Calculations on the (100) surface of tetragonal Co2 Cs1 P2 [I4/mmm] (film thickness 12.7 Å) with DFT (PBEsol) yield an average DOS within approximately ±0.2 eV of the Fermi level of 0.427 states/eV per atom, a spin polarisation of the electronic states near the Fermi level of 1.83 % and a maximum local spin moment of 0.522 μ_B.
With TASK, we obtain for the (11-20) surface of Ti4InC2P [P-6m2] (7.8 Å film) an average DOS within approximately ±0.2 eV of the Fermi level of 0.464 states/eV per atom.
Calculations on a (010) film of CoPt3Ni3 (about 7 Å thick (on the ordered crystal's own axes), with Ru for the outermost Pt) with DFT (PBEsol) yield an average DOS within approximately ±0.2 eV of the Fermi level of 1.456 states/eV per atom, a spin polarisation of the electronic states near the Fermi level of -49.52 % and a maximum local spin moment of 1.995 μ_B.
With vdW-DF3-opt2, we obtain for the (110) surface of Pt2Pd3Cu [P4/mmm] (7.8 Å film) an average DOS within approximately ±0.2 eV of the Fermi level of 1.507 states/eV per atom.
With hybrid DFT (HSE06), we obtain for the (10-10) surface of YAgAl4Ge2 [R-3m] (4.9 Å film) an average DOS within approximately ±0.2 eV of the Fermi level of 0.473 states/eV per atom.
Calculations on the (11-20) surface of rhombohedral Ni3 Pd1 [R-3m] (film thickness 5.1 Å) with hybrid DFT (HSE06) yield an average DOS within approximately ±0.2 eV of the Fermi level of 0.192 states/eV per atom, a spin polarisation of the electronic states near the Fermi level of 32.92 % and a maximum local spin moment of 1.131 μ_B.
Calculations on a thin film exposing the (001) face of Hf2 Ta3 (film thickness ~9 Å, {433}-oriented with respect to the parent cubic axes) with DFT (PBEsol) yield an average DOS within approximately ±0.2 eV of the Fermi level of 1.191 states/eV per atom.
With DFT (r2SCAN), we obtain for the (110) surface of cubic Ru1 Ti3 [Fm-3m] (film thickness 4.4 Å) an average DOS within approximately ±0.2 eV of the Fermi level of 1.099 states/eV per atom, a spin polarisation of the electronic states near the Fermi level of -8.02 % and a maximum local spin moment of 1.382 μ_B.
With DFT (PBEsol), we obtain for the (100) surface of orthorhombic In6 La5 Sr1 [Immm] (film thickness 8.3 Å) an average DOS within approximately ±0.2 eV of the Fermi level of 1.292 states/eV per atom.
Calculations on a (110) film of Zr2AsN (about 8 Å thick ({100} on the underlying cubic axes), with C for the outermost As) with AM05 (remark: doubtful) yield an average DOS within approximately ±0.2 eV of the Fermi level of 0.321 states/eV per atom.
Calculations on the (010) surface of orthorhombic Ti1 Zn6 Zr5 [Cmmm] (film thickness 13.8 Å) with BEEF-vdW yield an average DOS within approximately ±0.2 eV of the Fermi level of 0.727 states/eV per atom.
With DFT (r2SCAN), we obtain for the (100) surface of ZrPd2Al5 [I4/mmm] (4.1 Å film) an average DOS within approximately ±0.2 eV of the Fermi level of 0.616 states/eV per atom.
Calculations on the (11-20) surface of La3Bi2Te [P-3m1] (4.6 Å film) with DFT (PBEsol) yield an average DOS within approximately ±0.2 eV of the Fermi level of 0.545 states/eV per atom.
With hybrid DFT (HSE06), we obtain for the (100) surface of tetragonal Ba1 Ge2 Mg1 Pt1 [I-4m2] (film thickness 6.6 Å) an average DOS within approximately ±0.2 eV of the Fermi level of 0.461 states/eV per atom.
With DFT (r2SCAN), we obtain for the (001) surface of monoclinic As1 Pd2 Se1 [P21/c] (film thickness 11.4 Å) an average DOS within approximately ±0.2 eV of the Fermi level of 0.444 states/eV per atom.
Calculations on the (110) surface of WFePt2 [P4/mmm] (7.7 Å film) with WC yield an average DOS within approximately ±0.2 eV of the Fermi level of 0.855 states/eV per atom, a spin polarisation of the electronic states near the Fermi level of -22.40 % and a maximum local spin moment of 3.106 μ_B.
With DFT (PBEsol), we obtain for Y3Pd2Ga3Ge [P-62m] an average DOS within approximately ±0.2 eV of the Fermi level of 0.360 states/eV per atom, a G_VRH of 49.11 GPa, a Hill Young's modulus E_H of 126.0 GPa, a C11 of 170.4 GPa, a C12 of 64.92 GPa and a C13 of 66.61 GPa.
Calculations on the (010) surface of orthorhombic Co3 Fe4 Ni2 Pt1 [Amm2] (film thickness 7.2 Å) with HISS yield an average DOS within approximately ±0.2 eV of the Fermi level of 0.139 states/eV per atom, a spin polarisation of the electronic states near the Fermi level of 38.87 % and a maximum local spin moment of 3.402 μ_B.
With optPBE-vdW, we obtain for orthorhombic Ba1 Cu2 Ga5 [Immm] an average DOS within approximately ±0.2 eV of the Fermi level of 0.341 states/eV per atom.
With r²SCAN+SOC, we obtain for the (101) surface of tetragonal Al4 Hf1 Ti2 [I4/mmm] (film thickness 4.1 Å) an average DOS within approximately ±0.2 eV of the Fermi level of 1.410 states/eV per atom.
Calculations on the (101) surface of MoSi2-type Au2Al (film thickness 9.3 Å) with MS0 yield an average DOS within approximately ±0.2 eV of the Fermi level of 0.323 states/eV per atom.
With rev-vdW-DF2, we obtain for a (110) film of Ca2YZn3 (about 8 Å thick, with Ba for the outermost Ca) (remark: doubtful) an average DOS within approximately ±0.2 eV of the Fermi level of 0.824 states/eV per atom.
Calculations on a thin film exposing the (001) face of In1 Te4 Y5 (film thickness ~9 Å, plane indexed on the ordered lattice, Al replacing the outermost In atoms) with BEEF-vdW yield an average DOS within approximately ±0.2 eV of the Fermi level of 0.425 states/eV per atom.
With HISS, we obtain for the (100) surface of V4Al3 [I4/mmm] (4.7 Å film) an average DOS within approximately ±0.2 eV of the Fermi level of 0.459 states/eV per atom.
With hybrid DFT (HSE06), we obtain for hexagonal Al2 Ni1 Pt1 Ti2 [P-6m2] an average DOS within approximately ±0.2 eV of the Fermi level of 0.529 states/eV per atom.
Calculations on orthorhombic Au1 Nb1 Ru1 [Cmcm] with DFT (r2SCAN) yield an average DOS within approximately ±0.2 eV of the Fermi level of 0.442 states/eV per atom.
With DFT (r2SCAN), we obtain for a thin film exposing the (311) face of PtAl2 (platinum dialuminide) (thickness t ≈ 7 Å) an average DOS within approximately ±0.2 eV of the Fermi level of 0.500 states/eV per atom.
With HISS, we obtain for monoclinic Au2 Pd5 Zn2 [C2/m] an average DOS within approximately ±0.2 eV of the Fermi level of 0.244 states/eV per atom.
With DFT (PBEsol), we obtain for a thin film exposing the (0001) face of Mo2 Ti3 (~9 Å thick ({111} of the parent cubic lattice), outermost Ti replaced by Nb) an average DOS within approximately ±0.2 eV of the Fermi level of 1.285 states/eV per atom.
Calculations on the (110) surface of monoclinic C1 Nb6 P2 [C2/m] (film thickness 9.5 Å) with DFT (PBEsol) yield an average DOS within approximately ±0.2 eV of the Fermi level of 0.782 states/eV per atom.
Calculations on tetragonal Mo4 Nb5 [I4/mmm] with hybrid DFT (HSE06) yield an average DOS within approximately ±0.2 eV of the Fermi level of 0.594 states/eV per atom.
Calculations on the (100) surface of monoclinic Al6 Co2 Ni3 Pt1 [P2/m] (film thickness 12.2 Å) with hybrid DFT (HSE06) yield an average DOS within approximately ±0.2 eV of the Fermi level of 0.252 states/eV per atom, a spin polarisation of the electronic states near the Fermi level of -2.77 % and a maximum local spin moment of 1.740 μ_B.